Simulation summary

Crystal, Method, Remark, Result
"Si-N-C-H glass (18 at.% N, 10 at.% C and 8 at.% H, balance Si, mass density 2.535 g cm⁻³)", r²SCAN, a learned potential made the glass, static relative permittivity ε_r 13.9
"SiBCaOxNy glass (Si:B:Ca = 57:30:13, O:N = 48:52)", r²SCAN, a learned potential made the glass, static relative permittivity ε_r 7.08
"N-Si-H glass (30 at.% Si and 29 at.% H, balance N, mass density 2.183 g cm⁻³)", r²SCAN, a learned potential made the glass, static relative permittivity ε_r 6.03
Ge₀.₂₉Si₀.₃₃Se₀.₃₈ glass, r²SCAN+rVV10, a learned potential made the glass, mass density (ρ) 3.972 g/cc; E 48.0 GPa; CN_avg 3.24; mean bond length 2.392 angstrom; formation energy -0.0939 eV atom⁻¹
non-crystalline Fe₀.₇₄B₀.₂₆, r²SCAN, a learned potential made the glass, mass density (ρ) 7.238 g/cc; CN_avg 12.1; mean bond length 2.435 angstrom; formation energy -0.0106 eV atom⁻¹
non-crystalline Fe₀.₇₁Y₀.₀₈Zr₀.₀₇Si₀.₁₄, r²SCAN, a learned potential made the glass, mass density (ρ) 6.700 g/cc; CN_avg 12.2; mean bond length 2.703 angstrom; formation energy -0.0608 eV atom⁻¹
In₀.₀₇Ge₀.₀₈Te₀.₁₈Se₀.₆₇ glass, r²SCAN+rVV10, a learned potential made the glass, mass density (ρ) 4.780 g/cc; E 17.1 GPa; CN_avg 2.44; mean bond length 2.512 angstrom; formation energy -0.0891 eV atom⁻¹
Al₀.₅₆Si₀.₃₄Y₀.₁O₁.₆₇ glass, r²SCAN+rVV10, a learned potential made the glass, mass density (ρ) 3.100 g/cc; E 108 GPa; average cation coordination 4.47; mean bond length 1.814 angstrom; formation energy -3.18 eV atom⁻¹
amorphous Sn80In13Ga7 oxide, r²SCAN+rVV10, a learned potential made the glass, mass density (ρ) 6.539 g/cc; E 119 GPa; average cation coordination 5.79; mean bond length 2.072 angstrom; formation energy -1.75 eV atom⁻¹
As₀.₁₉Te₀.₄₈₆Se₀.₃₂₄ glass, HSE06, a learned potential made the glass, theoretical electronic gap not counting tail states 1.49 eV
Si₀.₄Al₀.₃₁Ti₀.₁₉B₀.₁O₁.₇₉₅ glass, r²SCAN with HSE06's shift, a learned potential made the glass, theoretical optical band gap E_g from the Tauc plot 4.46 eV; index of refraction (n) for 633 nm light 1.675
Hf₀.₆₂Al₀.₂₇La₀.₁₁O₁.₈₁ glass, r²SCAN+rVV10, a learned potential made the glass, mass density (ρ) 7.694 g/cc; E 142 GPa; average cation coordination 5.99; mean bond length 2.101 angstrom; formation energy -3.62 eV atom⁻¹